| formula | symmetry | functional | result |
|---|---|---|---|
| Sr$_{2}$NiZrO$_{6}$ | Fm$\bar{3}$m, #225 | r2SCAN+SOC | valence split off energy 0.019 eV; valence spin splitting 0.00 meV; valence spin splitting coefficient α 0.00 eV Å; conduction spin splitting 0.00 meV; conduction spin splitting coefficient α 0.00 eV Å |
| Ti$_{2}$Nb$_{6}$Sn | C2/m, #12 | r2SCAN | volume 18 Å³ per atom |
| TiMnAl$_{2}$ | P4/mmm, #123 | r2SCAN | states at the Fermi level 0.58 per eV per atom |
| BeZnSn$_{2}$As$_{4}$ | I$\bar{4}$2m, #121 | r2SCAN | electrons per atom (filled shells, Zn 3d) 10; band centre from the valence band top (filled shells, Zn 3d) -6.93 eV; electrons per atom (filled shells, Sn 5s) 1.3; band centre from the valence band top (filled shells, Sn 5s) -7.91 eV; electrons per atom (filled shells, Sn 5p) 2.2; electrons per atom (filled shells, As 4s) 1.6 |
| Ta$_{4}$Pt$_{5}$Ge$_{5}$ | I$\bar{4}$, #82 | r2SCAN | mean Bader charge (Ta) 1.67 e; mean Bader charge (Pt) -1.48 e; mean Bader charge (Ge) 0.15 e |
| Ca$_{12}$MgZn$_{5}$ | Immm, #71 | r2SCAN | plasma frequency 2.79 eV; rms Fermi velocity 3.18 ×10⁵ m/s; resistivity times mean free path 22.0 ×10⁻¹⁶ Ω m²; lowest plasma frequency 2.31 eV; highest plasma frequency 3.36 eV; resistivity times mean free path along best axis 15.8 ×10⁻¹⁶ Ω m² |
| Ti$_{4}$ZnAlC$_{2}$ | P$\bar{6}$m2, #187 | r2SCAN | reflectance (450 nm) 46 %; reflectance (550 nm) 41 %; reflectance (633 nm) 41 %; reflectance (650 nm) 41 % |
| Li$_{5}$AlS$_{4}$ | Pmmn, #59 | r2SCAN shifted to the HSE06 gap | refractive index at 589 nm (along a) 1.99; refractive index at 589 nm (along b) 2.02; refractive index at 589 nm (along c) 1.98 |
| Co3In2O8 | C2/m | r2SCAN+U | shear modulus 76.1 GPa; Young's modulus 203 GPa; Poisson ratio 0.33; density 6.55 g/cm³; hydrostatic bulk modulus 200 GPa; universal anisotropy index 0.70 |
| Hf2CoPt | Cmcm | r2SCAN | sizes of spin moments (with spin-orbit coupling, Co) 1.55 μB |
| C16H12CoN2O4 | Cc | r2SCAN+rVV10 | electrons per atom (filled shells, N 2p) 3.4; band centre from the valence band top (filled shells, N 2p) -5.46 eV; electrons per atom (filled shells, H 1s) 0.7; band centre from the valence band top (filled shells, H 1s) -6.54 eV; electrons per atom (filled shells, Co 3d) 7.2; band centre from the valence band top (filled shells, Co 3d) -1.84 eV |
| BaCa2YAu4 | R-3m | r2SCAN | quadrupole coupling size (Ca) 1.97 MHz; highest NQR line (Ca) 0.422 MHz; field gradient Vzz (Y) -0.03 ×10²¹ V/m² |
| SmPtSi | I4$_{1}$md, #109 | r2SCAN | shear modulus 44.2 GPa; Young's modulus 119 GPa; Poisson ratio 0.35; density 9.96 g/cm³; hydrostatic bulk modulus 126 GPa; universal anisotropy index 0.09 |
| NaPb$_{2}$PuBr$_{8}$ | P$\bar{1}$, #2 | r2SCAN+U | magnetisation 0.14 T |
| SrCuCrTe$_{3}$ | P2$_{1}$/m, #11 | r2SCAN+rVV10 | net magnetic moment 0.0 μB per atom |
| Ga$_{2}$TaSbO$_{8}$ | Cmmm, #65 | r2SCAN | electron mass (along c) 0.35 m_e; electron mass (along a) 0.83 m_e; electron mass (along b) 2.1 m_e |
| PdInGa$_{4}$ | I4/mcm, #140 | r2SCAN | states at the Fermi level per eV per atom of its element (Pd 4d) 0.12; states at the Fermi level per eV per atom of its element (In 5s) 0.067; states at the Fermi level per eV per atom of its element (In 5p) 0.13; states at the Fermi level per eV per atom of its element (Ga 4s) 0.073; states at the Fermi level per eV per atom of its element (Ga 4p) 0.22 |
| C$_{4}$H$_{9}$ClO$_{2}$S | P2$_{1}$/c, #14 | r2SCAN+rVV10 | mean Bader basin volume (C) 9.1 Å³; mean Bader basin volume (H) 5.2 Å³; mean Bader basin volume (O) 17.4 Å³; mean Bader basin volume (S) 16.4 Å³; mean Bader basin volume (Cl) 33.0 Å³ |
| Li$_{4}$CrNbTe$_{2}$O$_{12}$ | P1, #1 | r2SCAN | volume 10 Å³ per atom |
| Sr$_{10}$TiRu$_{4}$O$_{20}$ | I4/mmm, #139 | r2SCAN | nearest neighbours (Ru–O) 1.95 Å; nearest neighbours (Ti–O) 1.95 Å; nearest neighbours (Sr–O) 2.44 Å |
| Y$_{3}$Ga$_{2}$ | I4/mcm, #140 | r2SCAN | volume 25 Å³ per atom |
| Sr$_{2}$Pd$_{6}$AuSb | C2/m, #12 | r2SCAN | interband ε2 (3 eV) 9.6; interband ε2 (5 eV) 3.7 |
| CuMnTaO$_{6}$ | P4$_{2}$nm, #102 | r2SCAN+U shifted to the HSE06 gap | refractive index at 589 nm (across c) 3.71; refractive index at 589 nm (along c) 3.42 |
| Ba4P3 | Pbam | HSE06 | calculated least direct gap 1.49 eV; calculated band gap with spin-orbit coupling 1.36 eV |